When one Cl2 molecule in SiO2 (amorphous, low density) is calculated with rev-vdW-DF2 on r2SCAN+rVV10 geometries (remark: not checked against measurements; the glass is a bond-switching model), the binding energy at the deepest site in the host (free gas as zero, negative if bound, median across 5 cells) is -0.48 eV.